Computed values

With hybrid DFT (HSE06), we obtain for Te(010) in P212121, orthorhombic (film thickness 8.5 Å) a theoretical energy gap of 0.7 eV. When bulk Te (trigonal) is measured, the band gap is 0.33 eV (300 K, direct). Calculations on β-NaGaO2(010) (film thickness 7.2 Å) with hybrid DFT (HSE06) yield a theoretical energy gap of 4.1 eV. Calculations on RhAg8 in I4/mmm, tetragonal with rVV10 yield a theoretical energy gap of 0.0 eV. With HSE03, we obtain for La3Bi2Se(10-10) in P-3m1, trigonal (film thickness 15.7 Å) a theoretical energy gap of 0.0 eV. Calculations on the (010) surface of Sc3SiTe2 in C2/m (6.0 Å film) with hybrid DFT (HSE06) yield a theoretical energy gap of 0.0 eV. Calculations on TaNO(110) in I41md, tetragonal (film thickness 9.7 Å) with vdW-DF2 yield a theoretical energy gap of 2.1 eV. When bulk TaNO (phase not stated) is measured, the band gap is 2.4 eV (approximate). Calculations on AsP3Te6 in Cm, monoclinic with rVV10 yield a theoretical energy gap of 0.0 eV. With DFT (LDA), we obtain for Ir3Zn2Ga(010) in Cmmm, orthorhombic (film thickness 19.1 Å) a theoretical energy gap of 0.0 eV. With hybrid DFT (HSE06), we obtain for ordered Hf1.5Zr0.5Rh(110) in P4/mmm, tetragonal (film thickness 4.6 Å) a theoretical energy gap of 0.0 eV. Calculations on TlSbO4(010) in Cmmm, orthorhombic (film thickness 10.8 Å) with HSEsol yield a theoretical energy gap of 1.4 eV. With HSEsol, we obtain for ordered Cd0.4Hg0.2Zn0.4S(010) in Cm, monoclinic (film thickness 6.0 Å) a theoretical energy gap of 2.6 eV. Calculations on Rb2Se5(010) in C2/m, monoclinic (film thickness 17.0 Å) with HSE12 yield a theoretical energy gap of 1.9 eV.